Formula & Space group & Case & Theory & Remark & Result \\
\hline
(1 0 1)-oriented Rb$_2$TeCl$_2$Br$_4$ surface & I4/m, #87 & 18.3 Å film & r2SCAN & - & theoretical band gap 2.45 eV \\
ordered PbS$_{0.375}$Se$_{0.5}$Te$_{0.125}$ & P4/mmm, #123 & - & PBE0 & - & theoretical widest gap near the Fermi level 1.201 eV; theoretical gap between filled and empty levels 1.201 eV \\
antimony oxysulfide (Sb$_2$OS$_2$) & Cmc2$_1$, #36 & (1 1 0) facet, 3.7 Å film & HSE06 & - & theoretical band gap 2.30 eV \\
TiMoTaC3 & C2/m & (010) surface, 4.6 Å film & MS-PBEl & doubtful: it includes the strain energy of another functional's geometry & surface energy 3.34 J/m² \\